Compound	Case	Theory	Remark	Shortest bond from adsorbate O to surface Ru [Å]
MeSO3H adsorbed on bare Ru(0001)	associative (non-dissociative) adsorption at 0.99 nm⁻²	vdW-DF2	at best metastable, as a reacted form is lower in r2SCAN+rVV10	2.52
Si(nPr)(OMe)3 adsorbed on bare RuO2(110)	associative (non-dissociative) adsorption at 0.85 nm⁻²	rev-vdW-DF2	-	2.19